Task: estimate the DFT-PBEsol result for Fe5Pt6Co (Cmmm, #65) (at 10 GPa).
Answer: lattice constant a 3.747 Å, lattice constant b 11.24 Å, lattice constant c 7.317 Å, density 16.26 g/cm³, mean distance to the nearest neighbour 2.605 Å and shortest distance from Co to its first shell of neighbours 2.607 Å

Q: What does TASK give for Zn4Si3GeO12 (P-1, #2) (at 10 GPa)?
A: The calculated smallest direct gap is 5.548 eV.

Q: What does DFT-PBEsol give for cobalt carbodiimide (P63/mmc, #194)?
A: The density is 4.805 g/cm³, the mean distance to the nearest neighbour is 1.430 Å, the lattice constant a is 2.936 Å, the lattice constant c is 9.165 Å and the mean distance from the Co site to its 6 nearest neighbours is 1.993 Å.

Q: What does MACE-MPA-0 (machine-learned potential) give for NbCdO3 (R-3, #148)?
A: The energy of formation is -2.0 eV/atom.

Task: estimate the rVV10 result for PtHfSSe3 (Pm, #6).
Answer: shear modulus (Hill average) 21.58 GPa, Young's modulus (Hill average) 54.96 GPa and Poisson's ratio (Hill average) 0.273

Q: What does DFT-PBEsol give for YFeZn5 (P4/mmm) (remark: not the ground state)?
A: The density is 6.612 g/cm³, the mean distance to the nearest neighbour is 2.603 Å, the lattice constant a is 4.262 Å, the lattice constant c is 6.521 Å and the mean distance from the Zn site to its first shell of neighbours is 2.863 Å.

Q: What does DFT-PBEsol give for Co2CaGe2 (I4/mmm, #139)?
A: The density of states within about 0.2 eV of the Fermi level is 0.450 states/eV per atom.

Task: estimate the DFT (r2SCAN) result for Sn4Cu2NbZr (Cm, #8).
Answer: shortest distance from Zr to its first shell of neighbours 2.979 Å and longest distance from Zr to its first shell of neighbours 3.192 Å

Q: What does TASK give for C30H32N2O2 (P-1, #2) (at 4 GPa)?
A: The calculated smallest direct gap is 1.002 eV.

Task: estimate the r2SCAN+D3(BJ) result for chlorine monofluoride (P21/c, #14).
Answer: calculated band gap 2.4 eV

Task: estimate the DFT (LDA) result for NiPt3Fe4 (Pmmm, #47).
Answer: density of states within about 0.2 eV of the Fermi level 0.769 states/eV per atom, spin polarisation near the Fermi level -15.04 % and largest spin moment on one atom 2.721 μB

Task: estimate the DFT (LDA) result for Sn2MgI6 (C2/m, #12).
Answer: hole mass (harmonic mean over directions) 1.075 m_e, shear modulus (Hill average) 7.76 GPa, Young's modulus (Hill average) 20.96 GPa and Poisson's ratio (Hill average) 0.350

Q: What does DFT (r2SCAN) give for HgSr2PAs (Cmc21, #36)?
A: The shear modulus (Hill average) is 27.67 GPa, the Young's modulus (Hill average) is 69.21 GPa, the Poisson's ratio (Hill average) is 0.251, the longitudinal speed of sound in a polycrystal is 3.818 km/s and the transverse speed of sound in a polycrystal is 2.202 km/s.

Task: estimate the DFT (r2SCAN) result for Sc3Hf2ZrIr6 (Cmmm).
Answer: lattice constant a 4.424 Å, lattice constant b 13.26 Å, lattice constant c 6.999 Å, density 14.04 g/cm³ and mean distance to the nearest neighbour 2.808 Å

Task: estimate the r2SCAN+D3(BJ) result for C18H12N2O2 (C2, #5) (at 2 GPa).
Answer: volume 9 Å³/atom

Task: estimate the WC result for In3YLa2S6 (C2/m, #12) (+2.25% biaxial strain in the (010) plane) (remark: doubtful).
Answer: mean electron mass 0.92 m_e

Q: What does GW (G0W0 from HSE06) give for Rb4CdAs2 (R-3m)?
A: The calculated smallest direct gap is 1.743 eV.

Task: estimate the rigid-ion Morse (force field) result for Mg4TiSnO8 (P-1) (-0.5% biaxial strain in the (001) plane).
Answer: energy relative to the unstrained cell 0.468 meV/atom and mean in-plane stress, positive in tension -1.213 GPa

Q: What does TASK give for WPbBa2O6 (C2/m, #12)?
A: The calculated smallest direct gap is 2.912 eV.

Task: estimate the mBEEF result for CAl4Cl6O (R3m, #160) (remark: doubtful: it includes the strain energy of another functional's geometry).
Answer: energy of formation -1.1 eV/atom

Task: estimate the DFT (r2SCAN) result for inverse perovskite InTi3N.
Answer: reflectance at 589 nm 49.94 %, refractive index at 589 nm 4.279, extinction coefficient at 589 nm 2.515, refractive index at 193 nm 1.373 and extinction coefficient at 193 nm 2.615

Task: estimate the HSE06+D3 result for ZrPt2S6 (C2/m).
Answer: calculated smallest direct gap 1.973 eV

Task: estimate the DFT-PBEsol result for In2CaSiO6 (Cc, #9) (at 8 GPa).
Answer: mean electron mass 0.35 m_e

Q: What does DFT (r2SCAN) give for SrAuS2 (R-3m)?
A: The density of states within about 0.2 eV of the Fermi level is 1.310 states/eV per atom, the mean Fermi velocity is 1.665 10⁵ m/s, the elastic constant C11 is 32.28 GPa, the elastic constant C12 is 22.16 GPa, the elastic constant C13 is 34.23 GPa and the elastic constant C33 is 64.41 GPa.

Task: estimate the DFT (r2SCAN) result for indium monoxide (Immm, #71).
Answer: bulk modulus 96 GPa

Task: estimate the DFT (r2SCAN) result for A15 Nb3Si (Pm-3n, #223) (+1.2% biaxial strain in the (111) plane).
Answer: density of states within about 0.2 eV of the Fermi level 1.283 states/eV per atom, energy relative to the unstrained cell 3.646 meV/atom and mean in-plane stress, positive in tension 3.090 GPa

Q: What does BEEF-vdW give for Bi2NiU (P4/nmm, #129) (remark: not the ground state)?
A: The volume is 25 Å³/atom.

Q: What does r2SCAN-L give for Ba2SnTe3 (C2/c)?
A: The calculated band gap is 2.0 eV.

Q: What does DFT (r2SCAN) give for FeCo3Pt (P21/m) (at 12 GPa)?
A: The lattice constant a is 5.647 Å, the lattice constant b is 3.577 Å, the lattice constant c is 5.686 Å, the density is 12.37 g/cm³, the mean distance to the nearest neighbour is 2.426 Å and the shortest distance from Co to its first shell of neighbours is 2.398 Å.

Task: estimate the sX-LDA result for Zr2HfS3Se3 (R3, #146).
Answer: calculated smallest direct gap 1.714 eV

Q: What does r2SCAN+D3(BJ) give for C18H14O2Se2 (P-1, #2) (+1.5% biaxial strain in the (010) plane, other dimensions held)?
A: The energy relative to the unstrained cell is 0.306 meV/atom and the mean in-plane stress, positive in tension is 0.289 GPa.

Task: estimate the mBJ result for RbAlSe2O8 (P-3m1) (at 16 GPa) (remark: doubtful).
Answer: hole mass (harmonic mean over directions) 2.622 m_e